Crystal	Symmetry	Method	Density of states within about 0.2 eV of the Fermi level [states/eV per atom]	Mean Fermi velocity [10⁵ m/s]
TaNbMo2	P2/m	optB88-vdW	0.668	6.054
Heusler ScNi2In	-	LDA	0.585	5.020